Computed values

rutile tin dioxide (P4<sub>2</sub>/mnm, tetragonal), Al<sub>Sn</sub> center, charge +1, spin 1, about C1 symmetry, nucleus: Sn with 6 O at 2.03 to 2.23 Å, 2.23 Å from the atom with the most spin | PBEsol on HSE06 geometries (remark: not a gapped ground state in this method; the isotropic part lacks core polarization) | isotropic ¹¹⁹Sn hyperfine coupling constant A<sub>iso</sub>: 81.7 MHz | axial hyperfine parameter b(¹¹⁹Sn) in A∥ = a + 2b: 2.15 MHz